DFT results

| Compound | Space group | Functional | Minimum plasma frequency over all directions [eV] | Largest plasma energy ħω_p along any direction [eV] | Root mean square Fermi velocity [10⁵ m/s] | ρλ product [10⁻¹⁶ Ω m²] | Resistivity times electron mean free path along the axis where the product is smallest [10⁻¹⁶ Ω m²] | ρλ figure of merit along the least favorable axis [10⁻¹⁶ Ω m²] |
|---|---|---|---|---|---|---|---|---|
| Ti₃Mo₂Si₃C | P6₃/mcm | r²SCAN | 3.18 | 4.12 | 3.64 | 15.1 | 11.5 | 17.9 |
| Y2Ga2AlSi | P-6m2 | r²SCAN | 3.77 | 4.69 | 7.04 | 18.4 | 16.5 | 23.6 |